Ba2CaAl2P4 (space group C2/m), K on Ba's site by r²SCAN+rVV10 with HSE06 band edges → ε(0/−) − Ev 0.04 eV, Ec − ε(0/−) 0.97 eV
In4PdSr (space group Cmcm), dilute Al impurity by DFT (r2SCAN) (remark: it replaces In; with a chemical potential of -0.16 eV for the replaced atom) → heat of solution with respect to the pure elemental solute -0.07 eV
thiospinel Cr4FeCuS8 (311) surface, terminated by 2 S (out of 3 S), with S and Fe beneath, from the bulk band edges by DFT (r2SCAN) → ionization energy 5.7 eV
IrAgSr2O6 (010) surface (space group P-1), O-terminated, with O and O beneath by DFT (r2SCAN) → mean tensile surface stress (τ11 + τ22)/2 0.0 N/m
In2AsP (110) surface (space group I-42d), In2AsP-terminated, with In2AsP beneath by r²SCAN+rVV10 → vertical relaxation of surface indium (negative towards the centre of the slab) -0.45 Å, vertical relaxation of surface arsenic (negative towards the centre of the slab) 0.28 Å, vertical relaxation of surface phosphorus (negative towards the centre of the slab) 0.22 Å
InOF (space group Fddd), neutral vacant O site (Va(O)), O-rich by DFT (r2SCAN) → E_form 4.5 eV
MoSn2O6 (space group P4_2/mnm) by r²SCAN+U → atomic volume 12 Å³ per atom
Mn2MgSe3 (010) surface (space group Immm), Mn2MgSe3-terminated, with Mn2MgSe3 beneath by DFT (r2SCAN) → vertical relaxation of surface manganese (negative towards the centre of the slab) -0.17 Å, vertical relaxation of surface selenium (negative towards the centre of the slab) 0.09 Å, vertical relaxation of surface magnesium (negative towards the centre of the slab) -0.14 Å
Y2O2CN2 (space group P-3m1) by DFT (r2SCAN) → atomic volume 14 Å³ per atom
Te2SO7 (010) surface (space group Pmn2_1), O-terminated, with S (out of SO2), 2 O (out of SO2), O and 2 Te beneath by r²SCAN+rVV10 → surface energy σ 0.5 J/m2
monoclinic ZrO2 (space group P21/c), La on Zr's site next to Mg on Zr's site by hybrid DFT (HSE06) (remark: the host may rearrange around La_Zr–Mg_Zr(0)) → pair binding energy (energy released on pairing) for La(Zr)× + Mg(Zr)× -> (La(Zr)-Mg(Zr))× 1.07 eV
AlAgO2 (21-30) surface (space group P6_3/mmc), AgO2-terminated, with 2 Al beneath, from the bulk band edges by DFT (r2SCAN) → CBM depth below vacuum 3.5 eV
Cu2MnSn (space group Fm-3m), (110) surface, ending in Cu2MnSn over Cu2MnSn by DFT (r2SCAN) → work function 4.5 eV
Ca3SeS2 (space group P-3m1), Se vacancy by r²SCAN with HSE06 band edges (remark: further charges may be stable) → zero-phonon transition energy for electron capture by the q = +2 defect 1.59 eV, lattice reorganization energy λ (e⁻ capture, initial q = +2) 0.53 eV, mean energy of the phonons coupled to electron capture by a center of charge +2 26 meV, lower bound on the Huang–Rhys factor S for electron capture in charge state +2 20.6, classical electron capture barrier ΔEb (initial charge +2) 0.52 eV, PL peak position for radiative electron capture by the +2 charge state 1.06 eV
o'-P2O5 (space group Pnma), C-on-O substitution (C(O)), on the 8d position, fractional coordinates 0.13, 0.0, 0.29 by DD-RSH-CAM → ε(2+/+) − Ev 1.98 eV, Ec − ε(2+/+) 8.24 eV, ε(+/0) − Ev 4.70 eV, Ec − ε(+/0) 5.53 eV, ε(0/−) − Ev 6.44 eV, Ec − ε(0/−) 3.78 eV
V2Te2O9 (space group P2_1/c), O self-interstitial (O(i)) by r²SCAN with HSE06 band edges (remark: further charges may be stable) → ε(4+/2+) − Ev 0.61 eV, Ec − ε(4+/2+) 2.62 eV, ε(2+/0) − Ev 1.17 eV, Ec − ε(2+/0) 2.07 eV, ε(0/2−) − Ev 2.43 eV, Ec − ε(0/2−) 0.81 eV